First-principles data

- stannite Cu₂HgGeS₄: r2SCAN meta-GGA phonon free energy at 50 K 35 meV per atom, phonon free energy at 100 K 30 meV per atom, phonon free energy at 200 K 10 meV per atom, phonon free energy at 298 K -20 meV per atom, phonon free energy at 600 K -154 meV per atom, phonon free energy at 1000 K -391 meV per atom
- TbTaO4 (P2/c): r2SCAN meta-GGA RMS atomic displacement (Tb, a axis, 298 K) 0.060 Å, rms displacement of Tb along the b axis at 298 K 0.062 Å, Tb c-axis RMS displacement at 298 K 0.061 Å, RMS atomic displacement (Ta, a axis, 298 K) 0.056 Å, rms displacement of Ta along the b axis at 298 K 0.058 Å, Ta c-axis RMS displacement at 298 K 0.052 Å
- wurtzite InN (P63mc): r2SCAN meta-GGA rms vibrational amplitude of indium along a single axis at T = 0 K 0.034 Å, rms vibrational amplitude of nitrogen along a single axis at T = 0 K 0.053 Å
- ScHfWO₆ (P4₂nm): r²SCAN+U and HSE06 frequency of the highest polar LO mode 801 cm⁻¹
- Na3NiF6 (P21/c): r²SCAN+U Na-projected ⟨ωph⟩ 193 cm⁻¹, Ni-projected ⟨ωph⟩ 294 cm⁻¹, F-projected ⟨ωph⟩ 277 cm⁻¹
- copper(I) hexafluoroantimonate (CuSbF₆) (Fm3̄m): r2SCAN meta-GGA N(EF) including spin-orbit coupling 0.20 per eV per atom
- Li₂ZrTeO₆ (R3), holes in the valence band: r²SCAN with spin–orbit coupling Seebeck coefficient α for a doping density of 1e+18/cm³ at 900 K 901 μV/K, Seebeck coefficient α for a doping density of 1e+19/cm³ at 900 K 702 μV/K, Seebeck coefficient α for a doping density of 1e+20/cm³ at 900 K 504 μV/K, Seebeck coefficient α for a doping density of 1e+21/cm³ at 900 K 307 μV/K
- SrMg₂FeH₈ (P3̄m1): r2SCAN meta-GGA computed lowest direct bandgap 2.37 eV